{"formula": "FeTeCl₇", "sg": "P1", "xc": "HSE06+D3(BJ)", "maximum site-projected spin moment [Bohr magnetons]": 3.994}
{"formula": "Mn₂CoSi₃", "sg": "Cmmm", "case": "under uniaxial strain of +3% in the [100] direction", "xc": "r2SCAN", "largest Co–ligand distance in the first coordination shell [Å]": 2.541, "mean ε_trans [%]": -0.705}
{"formula": "Li₃AgY₄Se₈", "sg": "P3̄m1", "xc": "LDA", "remark": "doubtful: it includes the strain energy of another functional's geometry", "formation energy per atom [eV per atom]": -1.59}
{"formula": "Pd₃Se₂", "sg": "R32", "xc": "LDA", "N(E) within ~0.2 eV of EF [states/eV per atom]": 0.378}
{"formula": "VAu4", "sg": "C2/m", "case": "+2.4% shear strain between [010] and [100]", "xc": "r2SCAN", "mean nearest-neighbour (NN) spacing [Å]": 2.810, "shortest Au–X distance (X in the first shell) [Å]": 2.809, "largest Au–ligand distance in the first coordination shell [Å]": 3.021}
{"formula": "NbMoMgC", "sg": "P3̄m1", "case": "lattice parameters set to NbMoInC values", "xc": "HSEsol", "N(E) within ~0.2 eV of EF [states/eV per atom]": 0.492}
{"formula": "TaTiNb5Pd", "sg": "Immm", "case": "-2.4% uniaxial strain along [100]", "xc": "PBEsol", "volume per atom [A^3/atom]": 16.8}
{"formula": "Cd₃Be₂STe₄", "sg": "Cm", "case": "[010]–[100] shear strain: +3%", "xc": "HSE06", "calculated smallest valence-to-conduction band gap at the same k-point [eV]": 1.980, "hole effective mass mh* harmonically averaged over directions [m_e]": 0.321, "strain energy per atom [meV atom⁻¹]": 1.340, "σ_shear [GPa]": 0.520}